Calculated properties

Co1 N3 Sr3 [P6_3/m, no. 176] was studied in r²SCAN, where its mean phonon frequency equals 261 cm-1, its Debye temperature of the mean phonon frequency equals 501 K, its widest phonon gap equals 165 cm-1, its zero point energy equals 48.5 meV/atom and its isochoric specific heat at 298 K equals 0.409 J/(g K). α-SrSiO3 [C2/c, no. 15] was studied in r²SCAN, where its mean phonon frequency (Sr) equals 138 cm-1, its mean phonon frequency (Si) equals 592 cm-1 and its mean phonon frequency (O) equals 479 cm-1. Br3 Ge1 Rb1 [Pna2_1, no. 33] was studied in r2SCAN+rVV10, where its mean phonon frequency (Rb) equals 61 cm-1, its mean phonon frequency (Ge) equals 134 cm-1 and its mean phonon frequency (Br) equals 82 cm-1. Within r²SCAN, Al2 S4 Te1 [I4/m, no. 87] is found to have a mean phonon frequency (Al) of 321 cm-1, a mean phonon frequency (Te) of 92 cm-1 and a mean phonon frequency (S) of 249 cm-1. CuGa3P2Se2 [P-4m2] was studied in r²SCAN, where its mean phonon frequency (Cu) equals 124 cm-1, its mean phonon frequency (Ga) equals 177 cm-1, its mean phonon frequency (P) equals 318 cm-1 and its mean phonon frequency (Se) equals 166 cm-1. ordered BaTe0.5Se0.5 [R-3m, no. 166] was studied in r2SCAN+rVV10, where its mean phonon frequency (Ba) equals 84 cm-1, its mean phonon frequency (Te) equals 86 cm-1 and its mean phonon frequency (Se) equals 104 cm-1. Within r2SCAN+U, SrLaFeSnO6 [Pc] is found to have a mean phonon frequency (Sr) of 140 cm-1, a mean phonon frequency (La) of 126 cm-1, a mean phonon frequency (Fe) of 248 cm-1, a mean phonon frequency (Sn) of 221 cm-1 and a mean phonon frequency (O) of 390 cm-1. Within r²SCAN, BaSrF2 [R-3m] is found to have a mean phonon frequency of 147 cm-1, a Debye temperature of the mean phonon frequency of 282 K, a widest phonon gap of 15 cm-1, a zero point energy of 27.4 meV/atom and an isochoric specific heat at 298 K of 0.361 J/(g K). Within r2SCAN+rVV10, Cs1 S4 Si1 Sm1 [P2_12_12_1, no. 19] is found to have a mean phonon frequency (Cs) of 56 cm-1, a mean phonon frequency (Sm) of 105 cm-1, a mean phonon frequency (Si) of 402 cm-1 and a mean phonon frequency (S) of 242 cm-1. Bi1 Br3 [C2/m, no. 12] was studied in r2SCAN+rVV10, where its mean phonon frequency (Bi) equals 80 cm-1 and its mean phonon frequency (Br) equals 93 cm-1. Within r²SCAN, Ag1 Ga1 Se4 Zn2 [I-42m, no. 121] is found to have a mean phonon frequency (Ag) of 80 cm-1, a mean phonon frequency (Zn) of 139 cm-1, a mean phonon frequency (Ga) of 178 cm-1 and a mean phonon frequency (Se) of 158 cm-1. Within r2SCAN+U, Mn1 O8 Sc2 Te1 [Cmmm, no. 65] is found to have a mean phonon frequency (Mn) of 320 cm-1, a mean phonon frequency (Sc) of 286 cm-1, a mean phonon frequency (Te) of 252 cm-1 and a mean phonon frequency (O) of 458 cm-1. Within r²SCAN, O5 Ta1 V1 [P2_1/c, no. 14] is found to have a mean phonon frequency (Ta) of 171 cm-1, a mean phonon frequency (V) of 442 cm-1 and a mean phonon frequency (O) of 419 cm-1. Within r²SCAN, SrAgO2 [C2/m] is found to have a mean phonon frequency (Ag) of 143 cm-1, a mean phonon frequency (Sr) of 137 cm-1 and a mean phonon frequency (O) of 359 cm-1. Within r²SCAN, Fe6 Ge4 Sc1 [R-3m, no. 166] is found to have a mean phonon frequency (Sc) of 213 cm-1, a mean phonon frequency (Fe) of 198 cm-1 and a mean phonon frequency (Ge) of 175 cm-1. Within r²SCAN, B12 Mg1 Si2 [Pnma, no. 62] is found to have a mean phonon frequency (Mg) of 262 cm-1, a mean phonon frequency (Si) of 409 cm-1 and a mean phonon frequency (B) of 691 cm-1.